[HSE06@PBE] K2NaAlF6 [Fm-3m], -2.25% biaxial strain in the (111) plane, other dimensions held: calculated energy gap = 9.71 eV
[PBEsol] tetragonal CrTeO6 [#99], under 5 GPa: calculated energy gap = 0.00 eV
[PBEsol] tetragonal Ni4TiAs2 [#136], uniaxially strained by -1.5% along [110]: calculated energy gap = 0.00 eV
[PBE] tetragonal Ga2InP3 [#119], strained +6.75% in shear between [100] and [001]: calculated energy gap = 0.91 eV
[rev-vdW-DF2] Sn4C3Ge [Pmm2]: calculated energy gap = 0.00 eV
[HSE06@PBE] rhombohedral PbSrF4 [#166]: calculated energy gap = 5.96 eV
[PBE] chalcopyrite NaPN2 [I-42d]: calculated energy gap = 4.74 eV
[TASK] Ag2CeAs2 [P-3m1], -0.5% biaxial strain in the (10-10) plane: calculated energy gap = 0.61 eV